DFT-PBEsol predicts that the trigonal YScCu2O4 (11-20) surface (P-3m1) (8.4 Å thick film) has an electron affinity χ of 1.86 eV. DFT-r2SCAN gives the (010) surface of Hf2N2Se (Immm) (12.3 Å film) an electron affinity χ of 2.90 eV. DFT-r2SCAN gives the cubic Ir2ZnAl (110) surface (Fm-3m) (10.6 Å thick film) an average nearest-neighbor distance ⟨d_NN⟩ of 2.561 angstrom, a slab thickness d between the centres of the outermost atoms of 8.871 angstrom and a smallest interatomic separation of 2.517 angstrom. DFT-PBEsol gives tetragonal SrCu2AsSb (P4/nmm) a cell volume per atom of 19.9 Å³ per atom. HSEsol predicts that the orthorhombic Sn2GeSiO8 (100) surface (Imm2) (9.7 Å thick film) has an IP of 8.45 eV. DFT-PBEsol gives selenium at the phosphorus position in a sheet of CaPS3 (sublattice concentration 1/6) (remark: doubtful: the cell's symmetry or starting geometry may have kept it from a lower structure) an electron affinity χ of 5.82 eV. DFT-r2SCAN predicts that Mg5RhIn2 (Amm2) has a formation energy per atom of -0.23 eV per atom. TM predicts that Sn2Ge4Te5S (Pm) (remark: doubtful: it includes the strain energy of another functional's geometry) has an energy relative to the composition-weighted average of SnGe2Te3 and SnGe2S3 in their P21/m forms of 0.031 meV atom⁻¹. DFT-HSE06 gives a neutral copper interstitial in trigonal MoZnInF6 (P312) (27-atom host supercell, chemical potentials taken from the elemental phases) (remark: doubtful: it includes the strain energy of another functional's geometry) a formation energy E_f of 2.99 eV. DFT-PBEsol gives a (100) surface slab of PtB (t ≈ 8 Å, outermost Pt atoms replaced with Ni) (remark: doubtful) a DOS within ~0.2 eV of E_F of 0.345 states/eV per atom. MS-B86bl predicts that monoclinic FrRbCu2Te2 (Cm) (remark: doubtful: it includes the strain energy of another functional's geometry) has a formation energy per atom of -0.59 eV per atom. vdW-DF-C09 predicts that the neutral platinum self-interstitial in triclinic V2Pt3Se5Te5 (P1) (30-atom host supercell, chemical potentials taken from the elemental phases) (remark: doubtful: it includes the strain energy of another functional's geometry) has a formation energy E_f of 0.98 eV.